Computed values

With ωB97X-D3(BJ), we obtain for gaseous PtS (name: platinum monosulfide) a R_Pt–S of 2.042 Å.